DFT results

1. LiYb2Cl5 in C2/c: r²SCAN rms displacement of Cl along the a axis at 298 K 0.123 angstrom, root mean square displacement (RMSD) of Cl along the crystallographic b axis at 298 K 0.126 angstrom, root mean square atomic displacement (Cl, ∥ c, 298 K) 0.119 angstrom
2. orthorhombic TlI: r2SCAN+rVV10 rms displacement of Tl along the a axis at 298 K 0.189 angstrom, root mean square displacement (RMSD) of Tl along the crystallographic b axis at 298 K 0.190 angstrom, root mean square atomic displacement (Tl, ∥ c, 298 K) 0.176 angstrom, rms displacement of I along the a axis at 298 K 0.151 angstrom, root mean square displacement (RMSD) of I along the crystallographic b axis at 298 K 0.164 angstrom, root mean square atomic displacement (I, ∥ c, 298 K) 0.152 angstrom
3. Na2Co(SeO4)2·2H2O in P-1: r2SCAN+U rms displacement of Na along the a axis at 298 K 0.129 angstrom, root mean square displacement (RMSD) of Na along the crystallographic b axis at 298 K 0.134 angstrom, root mean square atomic displacement (Na, ∥ c, 298 K) 0.168 angstrom, rms displacement of Co along the a axis at 298 K 0.095 angstrom, root mean square displacement (RMSD) of Co along the crystallographic b axis at 298 K 0.098 angstrom, root mean square atomic displacement (Co, ∥ c, 298 K) 0.093 angstrom
4. Hf2CP in P63/mmc: r²SCAN root mean square atomic displacement (Hf, ∥ c, 298 K) 0.051 angstrom, root-mean-square displacement of hafnium perpendicular to the c axis at 298 K 0.056 angstrom, root mean square atomic displacement (C, ∥ c, 298 K) 0.065 angstrom, root-mean-square displacement of carbon perpendicular to the c axis at 298 K 0.063 angstrom, root mean square atomic displacement (P, ∥ c, 298 K) 0.055 angstrom, root-mean-square displacement of phosphorus perpendicular to the c axis at 298 K 0.061 angstrom
5. Li(O2)4 in R-3m: r2SCAN+rVV10 root mean square atomic displacement (Li, ∥ c, 298 K) 0.128 angstrom, root-mean-square displacement of lithium perpendicular to the c axis at 298 K 0.169 angstrom, root mean square atomic displacement (O, ∥ c, 298 K) 0.136 angstrom, root-mean-square displacement of oxygen perpendicular to the c axis at 298 K 0.179 angstrom
6. MnFeGaO4 in Imma: r2SCAN+U rms displacement of Mn along the a axis at 298 K 0.072 angstrom, root mean square displacement (RMSD) of Mn along the crystallographic b axis at 298 K 0.075 angstrom, root mean square atomic displacement (Mn, ∥ c, 298 K) 0.073 angstrom, rms displacement of Fe along the a axis at 298 K 0.073 angstrom, root mean square displacement (RMSD) of Fe along the crystallographic b axis at 298 K 0.066 angstrom, root mean square atomic displacement (Fe, ∥ c, 298 K) 0.070 angstrom
7. Gd6MoO12 in R-3: r²SCAN root mean square atomic displacement (Gd, ∥ c, 298 K) 0.067 angstrom, root-mean-square displacement of gadolinium perpendicular to the c axis at 298 K 0.070 angstrom, root mean square atomic displacement (Mo, ∥ c, 298 K) 0.062 angstrom, root-mean-square displacement of molybdenum perpendicular to the c axis at 298 K 0.059 angstrom, root mean square atomic displacement (O, ∥ c, 298 K) 0.080 angstrom, root-mean-square displacement of oxygen perpendicular to the c axis at 298 K 0.084 angstrom
8. YMoN3 in P21/m: r²SCAN rms displacement of N along the a axis at 298 K 0.085 angstrom, root mean square displacement (RMSD) of N along the crystallographic b axis at 298 K 0.074 angstrom, root mean square atomic displacement (N, ∥ c, 298 K) 0.090 angstrom
9. Mg14NiMnO16 in P4/mmm: r2SCAN+U root mean square atomic displacement (O, ∥ c, 298 K) 0.064 angstrom, root-mean-square displacement of oxygen perpendicular to the c axis at 298 K 0.064 angstrom
10. La2MgPtO6 in R-3: r²SCAN root mean square atomic displacement (La, ∥ c, 298 K) 0.082 angstrom, root-mean-square displacement of lanthanum perpendicular to the c axis at 298 K 0.075 angstrom, root mean square atomic displacement (Mg, ∥ c, 298 K) 0.068 angstrom, root-mean-square displacement of magnesium perpendicular to the c axis at 298 K 0.068 angstrom, root mean square atomic displacement (Pt, ∥ c, 298 K) 0.052 angstrom, root-mean-square displacement of platinum perpendicular to the c axis at 298 K 0.051 angstrom
11. La4SbTe2Se in P2/m: r2SCAN+rVV10 rms displacement of Te along the a axis at 298 K 0.094 angstrom, root mean square displacement (RMSD) of Te along the crystallographic b axis at 298 K 0.093 angstrom, root mean square atomic displacement (Te, ∥ c, 298 K) 0.090 angstrom, rms displacement of Se along the a axis at 298 K 0.092 angstrom, root mean square displacement (RMSD) of Se along the crystallographic b axis at 298 K 0.094 angstrom, root mean square atomic displacement (Se, ∥ c, 298 K) 0.096 angstrom
12. Ni2O(SO4) in C2/m: r2SCAN+U rms displacement of Ni along the a axis at 298 K 0.089 angstrom, root mean square displacement (RMSD) of Ni along the crystallographic b axis at 298 K 0.085 angstrom, root mean square atomic displacement (Ni, ∥ c, 298 K) 0.097 angstrom, rms displacement of S along the a axis at 298 K 0.085 angstrom, root mean square displacement (RMSD) of S along the crystallographic b axis at 298 K 0.077 angstrom, root mean square atomic displacement (S, ∥ c, 298 K) 0.084 angstrom